Calculated properties

Calculations on scheelite YNbO₄ (+2% biaxial strain in (001), no Poisson relaxation) with mBJ (remark: doubtful) yield a mh* (harmonic average over directions) of 2.546 mₑ. Calculations on Pd₅TlSb (space group P4/mmm) with HSE06 hybrid DFT (remark: doubtful: it includes the strain energy of another functional's geometry) yield a ΔEf of -0.6 eV atom⁻¹. Calculations on CsCrP₂S₇ (space group C2) with r2SCAN+rVV10 yield a highest spin moment of any atom of 2.968 μ_B. Calculations on WMo₅ (space group P3̄m1) with RPA@r2SCAN yield a ΔEf of 0.0 eV atom⁻¹. With OFR2, we obtain for Ca3Ag2Ga (space group P4/mmm) (-2% biaxial strain in the (100) plane) a density of states within about 0.2 eV of the Fermi energy of 0.609 states/eV per atom. With SevenNet-l3i5 (machine-learned potential), we obtain for Pt₅Cu (space group P6̄2m) a lowest q = 0 optical phonon frequency ν_opt (minus sign if imaginary) of 52.18 cm-1. With r2SCAN meta-GGA, we obtain for SrLaCu₂Ga₁₂ (space group I4/mmm) an a of 6.226 Å, a c-axis lattice parameter of 15.47 Å, a density ρ of 6.594 g/cm3 and an average nearest-neighbour interatomic distance of 2.623 Å. With LAK, we obtain for VNbO₄ (space group I4̄m2) a magnetic moment per atom of 0.3 μB/atom.